DFT results

Formula  Symmetry  Functional  Result
ReBrCl3  C2/m, #12  r2SCAN+rVV10 shifted to the HSE06 gap  n(589 nm) for E ⊥ bc 2.34; refractive index along the c axis at 589 nm 2.70; RI at 589 nm (along b) 3.00
C2H2Cl2Cu2N3  Pnna  r2SCAN+rVV10 shifted to the HSE06 gap  refractive index na at 589 nm 1.89; RI at 589 nm (along b) 2.01; refractive index along the c axis at 589 nm 1.40
CmMnAsO  P4/nmm, #129  r2SCAN shifted to the HSE06 gap  ordinary-ray index of refraction at a wavelength of 589 nm 3.58; refractive index along the c axis at 589 nm 3.37
C18H18O2S2  P21/c, #14  r2SCAN+rVV10 shifted to the HSE06 gap  refractive index na at 589 nm 1.83; RI at 589 nm (along b) 1.83; n(589 nm, E ⊥ ab) 1.95
C13H16BNO2  C2/c, #15  r2SCAN+rVV10 shifted to the HSE06 gap  refractive index n at 9° from [100] (λ = 589 nm) 1.52; refractive index at 589 nm nearly normal to the ab plane 1.70; RI at 589 nm (along b) 1.89
Li2US4  Imma, #74  r2SCAN shifted to the HSE06 gap  refractive index na at 589 nm 2.75; RI at 589 nm (along b) 2.24; refractive index along the c axis at 589 nm 3.13
Rb2IrH7  C2/c, #15  r2SCAN shifted to the HSE06 gap  n at 589 nm along the indicatrix axis 22° from the crystallographic c axis 1.73; RI at 589 nm (along b) 1.74; refractive index n at 59° from [100] (λ = 589 nm) 1.76
W2MoTe2S4  P-6m2, #187  r2SCAN+rVV10 shifted to the HSE06 gap  ordinary-ray index of refraction at a wavelength of 589 nm 4.57; refractive index along the c axis at 589 nm 3.44
RbPb2PuO6  R3, #146  r2SCAN shifted to the HSE06 gap  ordinary-ray index of refraction at a wavelength of 589 nm 2.66; refractive index along the c axis at 589 nm 2.39
LuOsH5  Cmcm, #63  r2SCAN shifted to the HSE06 gap  refractive index na at 589 nm 2.77; RI at 589 nm (along b) 2.79; refractive index along the c axis at 589 nm 3.25
LiCoAsO4  P21/m  r2SCAN+U shifted to the HSE06 gap  refractive index n at 55° from [100] (λ = 589 nm) 1.85; RI at 589 nm (along b) 1.86; n at 589 nm along the indicatrix axis 32° from the crystallographic c axis 1.90
YAlSe3  Pm, #6  r2SCAN+rVV10 shifted to the HSE06 gap  refractive index n at 4° from [100] (λ = 589 nm) 2.47; refractive index at 589 nm nearly normal to the ab plane 2.58; RI at 589 nm (along b) 2.66